Within r2SCAN meta-GGA, tetragonal intermetallic HfPd₆Au in #123 is found to have a lightness (L*) of 79, a colour parameter a* of -2, a yellowness (b*) of -5 and a metric chroma C*ab of 5.